Computed values

compound; system; method; total indium spin population [electrons]; total oxygen spin population [electrons]; total rhodium spin population [electrons]
bixbyite indium oxide; Rh incorporated on the In sublattice (Rh(In)), charge +2, spin 1, on the In site with 6 O at a mean 2.18 Å, about Ci symmetry; r²SCAN on HSE06 geometries; 0.02; 0.89; 1.08